Calculations on the (111) surface of Y6In2C [Fm-3m] (11.2 Å film) with optB88-vdW yield a work function of 3.81 eV.